Computed values

r²SCAN+rVV10 predicts that SnSiF6 [R-3m] has an enthalpy of formation of -3.07 eV/atom.